V$_{3}$CrAl$_{2}$C$_{2}$ [#156] was studied in LDA, where its DOS within ~0.2 eV of E$_{F}$ equals 0.606 states/eV per atom.
TaV$_{7}$ [#139] (+4.5% shear, axes [001] and [100]) was studied in OFR2, where its DOS within ~0.2 eV of E$_{F}$ equals 1.750 states/eV per atom.
CoIn$_{2}$GeO$_{6}$ [#146] was studied in PBEsol, where its DOS within ~0.2 eV of E$_{F}$ equals 0.312 states/eV per atom, its spin polarization near E$_{F}$ equals -98.47 % and its maximum site-projected spin moment equals 2.557 μB.
Within LDA (VWN), LaCdPb [P63mc] is found to have a DOS within ~0.2 eV of E$_{F}$ of 0.718 states/eV per atom.
Within optPBE-vdW, CsTcF$_{6}$ [#166] (biaxial ε$_{∥}$ = +3%, (0001) plane) (remark: doubtful: the average over energy may be far from the value at the Fermi level itself, and can even change the other way) is found to have a DOS within ~0.2 eV of E$_{F}$ of 1.964 states/eV per atom.
Cs2NaTiCl6 [Fm-3m] (at 1.5 GPa) was studied in PBEsol (remark: doubtful: the average over energy may be far from the value at the Fermi level itself, and can even change the other way), where its DOS within ~0.2 eV of E$_{F}$ equals 0.703 states/eV per atom.
Within PBEsol, D03 Ni$_{3}$Sn (at 4 GPa) is found to have a DOS within ~0.2 eV of E$_{F}$ of 0.670 states/eV per atom and a mean Fermi velocity ⟨v$_{F}$⟩ of 4.825 10⁵ m/s.
SrMgPt$_{4}$Sn$_{2}$ [#166] (uniaxial [0001] strain of +1%) was studied in v2-sregTM, where its DOS within ~0.2 eV of E$_{F}$ equals 0.355 states/eV per atom.
Within HISS, NbZrSTe$_{3}$ [#156] is found to have a DOS within ~0.2 eV of E$_{F}$ of 0.529 states/eV per atom.
Within PBEsol+SOC, NdIrSb [#109] is found to have a DOS within ~0.2 eV of E$_{F}$ of 2.120 states/eV per atom, a maximum site-projected spin moment of 2.960 μB and a maximum absolute local orbital moment of 1.883 μB.
Within HSE06, Mo2RhAg5 [Amm2] is found to have a DOS within ~0.2 eV of E$_{F}$ of 0.651 states/eV per atom.
Ta$_{2}$P [#140] was studied in LDA, where its DOS within ~0.2 eV of E$_{F}$ equals 0.715 states/eV per atom.
Within LDA, WNi$_{5}$Al$_{4}$ [#123] (biaxial ε$_{∥}$ = +3%, (001) plane) is found to have a DOS within ~0.2 eV of E$_{F}$ of 0.617 states/eV per atom.
Ti$_{3}$Ga [#139] (biaxial ε$_{∥}$ = +3%, (001) plane) was studied in r2SCAN-L, where its DOS within ~0.2 eV of E$_{F}$ equals 0.986 states/eV per atom and its mean Fermi velocity ⟨v$_{F}$⟩ equals 2.234 10⁵ m/s.
La$_{2}$Ni$_{3}$ZnSb$_{4}$ [#115] was studied in AM05 (remark: doubtful: the average over energy may be far from the value at the Fermi level itself, and can even change the other way), where its DOS within ~0.2 eV of E$_{F}$ equals 0.403 states/eV per atom.
Within TPSS, Sc$_{3}$Co$_{2}$Al$_{4}$ [#174] (without spin polarization) is found to have a DOS within ~0.2 eV of E$_{F}$ of 0.695 states/eV per atom.